## O vacancy near the interface of SiO2 on relaxed Si0.25Ge0.75(001), 0.1 Å into the Si0.25Ge0.75 from interface 1, total charge 0, reaction: Si-Si + H2O → Si-OH + H-Si
hybrid DFT (HSE06) results
remark: one path at one site in one model; not checked against measurements
initial-state energy, E<sub>IS</sub>, with the lone neutral site and H<sub>2</sub>O in the gas phase as the energy zero: 0.13 eV
apparent reaction barrier measured from the isolated neutral site and gaseous H<sub>2</sub>O: 2.33 eV
final-state energy relative to the isolated neutral site and gas-phase H<sub>2</sub>O: 0.43 eV

## host In-O bond close to the interface of an amorphous Al<sub>2</sub>O<sub>3</sub> film on amorphous InGaZn<sub>4</sub>O<sub>7</sub>, 2.0 Å into the amorphous InGaZn4O7 from interface 2, total charge 0, reaction: In-O + H2O → In-OH + H-O
r2SCAN+rVV10 results
remark: one path at one site in one model; not checked against measurements
initial-state energy, E<sub>IS</sub>, with the lone neutral site and H<sub>2</sub>O in the gas phase as the energy zero: -0.13 eV
final-state energy relative to the isolated neutral site and gas-phase H<sub>2</sub>O: 0.06 eV

## regular Si-N bond near the interface of nitrided SiO2 on 4H-SiC(11-20), 0.8 Å into the 4H-SiC from interface 1, total charge 0, reaction: among the atoms of Si-N + H2O, a step that breaks Si-O and O-H and forms Si-O, Si-O and N-H
HISS results
remark: one path at one site in one model; not checked against measurements
initial-state energy, E<sub>IS</sub>, with the lone neutral site and H<sub>2</sub>O in the gas phase as the energy zero: 0.20 eV
final-state energy relative to the isolated neutral site and gas-phase H<sub>2</sub>O: 0.76 eV

## a regular Hf-O bond near the interface of amorphous HfO2 on monolayer WSe2, 2.4 Å into the amorphous HfO2 from interface 1, total charge 0, reaction: Hf-O + H2O → Hf-OH + H-O
HSE06+D3(BJ) results
remark: one path at one site in one model; not checked against measurements
initial-state energy, E<sub>IS</sub>, with the lone neutral site and H<sub>2</sub>O in the gas phase as the energy zero: -0.81 eV
apparent reaction barrier measured from the isolated neutral site and gaseous H<sub>2</sub>O: 0.23 eV

## regular Si-O bond near the interface of SiO2 on Si0.75Ge0.25(001) strained to Si, 0.6 Å into the Si0.75Ge0.25 from interface 1, total charge 0, reaction: Si-O + H2O → Si-OH + H-O
r2SCAN+rVV10 results
remark: one path at one site in one model; not checked against measurements
initial-state energy, E<sub>IS</sub>, with the lone neutral site and H<sub>2</sub>O in the gas phase as the energy zero: -0.29 eV
apparent reaction barrier measured from the isolated neutral site and gaseous H<sub>2</sub>O: 1.35 eV

## host Zn-O bond close to the interface of an amorphous Al<sub>2</sub>O<sub>3</sub> film on amorphous InGa<sub>3</sub>Zn<sub>2</sub>O<sub>8</sub>, 1.6 Å into the amorphous InGa3Zn2O8 from interface 1, total charge 0, reaction: Zn-O + H2O → Zn-OH + H-O
HISS results
remark: one path at one site in one model; the bonds that change differ from those named; not checked against measurements
initial-state energy, E<sub>IS</sub>, with the lone neutral site and H<sub>2</sub>O in the gas phase as the energy zero: -0.42 eV
apparent reaction barrier measured from the isolated neutral site and gaseous H<sub>2</sub>O: 0.54 eV
final-state energy relative to the isolated neutral site and gas-phase H<sub>2</sub>O: -0.04 eV

## non-defect Ge–Ge bond near the interface of Ge(001) covered by GeO<sub>2</sub>, 1.1 Å into the Ge from interface 1, total charge 0, reaction: Ge-Ge + H2O → Ge-OH + H-Ge
hybrid DFT (HSE06) results
remark: one path at one site in one model; not checked against measurements
initial-state energy, E<sub>IS</sub>, with the lone neutral site and H<sub>2</sub>O in the gas phase as the energy zero: 0.07 eV
apparent reaction barrier measured from the isolated neutral site and gaseous H<sub>2</sub>O: 2.81 eV
final-state energy relative to the isolated neutral site and gas-phase H<sub>2</sub>O: 1.68 eV

## regular Al-O bond near the interface of Al2O3 on GaN(0001), 1.6 Å into the amorphous Al2O3 from interface 1, the Ga face, (0001), of GaN against Al2O3, total charge 0, reaction: Al-O + H2O → Al-OH + H-O
RPBE results
remark: one path at one site in one model; the bonds that change differ from those named; not checked against measurements
initial-state energy, E<sub>IS</sub>, with the lone neutral site and H<sub>2</sub>O in the gas phase as the energy zero: 1.05 eV
final-state energy relative to the isolated neutral site and gas-phase H<sub>2</sub>O: 1.65 eV

## a regular Si-O bond near the interface of HfO2/SiO2 on Si(001), 1.7 Å into the amorphous SiO2 from interface 1, the upper (001) face of Si against SiO2, total charge 0, reaction: among the atoms of Si-O + H2O, a step that breaks Hf-O and O-H and forms O-H and Si-O
r2SCAN+rVV10 results
remark: one path at one site in one model; not checked against measurements
initial-state energy, E<sub>IS</sub>, with the lone neutral site and H<sub>2</sub>O in the gas phase as the energy zero: -1.84 eV
final-state energy relative to the isolated neutral site and gas-phase H<sub>2</sub>O: 0.54 eV

## host In-O bond close to the interface of an amorphous HfO<sub>2</sub> film on amorphous InGaZn<sub>4</sub>O<sub>7</sub>, 0.7 Å into the amorphous InGaZn4O7 from interface 2, total charge 0, reaction: among the atoms of In-O + H2O, a step that breaks Zn-O, O-Hf, Hf-O, Hf-O and O-H and forms In-O, Zn-O, Hf-O and O-H
hybrid DFT (HSE06) results
remark: one path at one site in one model; not checked against measurements
initial-state energy, E<sub>IS</sub>, with the lone neutral site and H<sub>2</sub>O in the gas phase as the energy zero: -0.20 eV
final-state energy relative to the isolated neutral site and gas-phase H<sub>2</sub>O: -0.08 eV

## O vacancy close to the o-Hf<sub>0.5</sub>Zr<sub>0.5</sub>O<sub>2</sub>(100)/a-SiO<sub>2</sub> heterointerface, 5.0 Å into the amorphous SiO2 from interface 1, total charge 0, reaction: Si-Si + H2O → Si-OH + H-Si
HISS results
remark: one path at one site in one model; may include a change elsewhere in the stack; the start differs between HSE06 and r2SCAN; not checked against measurements
initial-state energy, E<sub>IS</sub>, with the lone neutral site and H<sub>2</sub>O in the gas phase as the energy zero: -0.27 eV

## pristine In–O bond near the a-Al<sub>2</sub>O<sub>3</sub>/bixbyite In<sub>2</sub>O<sub>3</sub>(001) interface, 0.6 Å into the bixbyite In2O3 from interface 2, total charge 0, reaction: In-O + H2O → In-OH + H-O
HISS results
remark: one path at one site in one model; the reactants have a lower arrangement; not checked against measurements
initial-state energy, E<sub>IS</sub>, with the lone neutral site and H<sub>2</sub>O in the gas phase as the energy zero: 0.49 eV